compound  symmetry  case  functional  remark  formation energy from the elements [eV/atom]
MgLi2SnS4  I-42m  -  GGA-PBEsol  -  -1.1
Rh8Fe  I4/mmm  -  GGA-PBEsol  -  0.0
Cr8Os  I4/mmm  -  GGA-PBEsol  -  0.0
YSH  P-6m2  -  MACE-MPA-0 (machine-learned potential)  -  -1.6
Mg5HgS4Te2  P3m1  -  HSE  -  -1.1
YIn2Hf3C5N  P1  -  r²SCAN  -  -0.3
Ca2Li5Al2  P4/mmm  -  r²SCAN  -  0.0
Ir2HgGa  P42/mmc  -  r²SCAN  -  0.1
LiCu4S4  P-3m1  -  PET-OMat-S (machine-learned potential)  -  -0.4
Ba3CaRu2O9  P-3m1  -  SCAN  doubtful: it includes the strain energy of another functional's geometry  -2.4
MgSn3N  Pm-3m  -  r²SCAN  -  0.5
Sc2Pd9Ga  P4/mmm  -  DFT-LDA  doubtful: it includes the strain energy of another functional's geometry  -0.8
Ta3PdPt2  P4/mmm  -  r²SCAN  -  -0.5
C14H24Ge2  C2/m  -  rVV10  -  -0.1
langasite-type Ca3Al3Si2NbO14  -  -  revTPSS  -  -3.0
Mg2ZnTe3  Immm  -  SevenNet-0 (machine-learned potential)  -  -0.6
Ba3Mn2S6  I4/mmm  spins ferromagnetic  GGA-PBEsol  -  -1.5
C4H8N2Se4  C2/m  -  vdW-DF  -  0.1
VCoGe  Pnma  -  r²SCAN  -  -0.3
Hf3Fe  Pnma  -  DFT-LDA  doubtful: it includes the strain energy of another functional's geometry  -0.2
Sc3Ti5N8  R-3m  -  AM05  doubtful: it includes the strain energy of another functional's geometry  -2.2
Mg3TaS4  Cmmm  -  r²SCAN  -  -1.2
Sc3TiSn2N2  P3m1  -  PET-OMat-S (machine-learned potential)  -  -1.3
Na2MnSiSe4  P-4  -  mBEEF  doubtful: it includes the strain energy of another functional's geometry  -0.9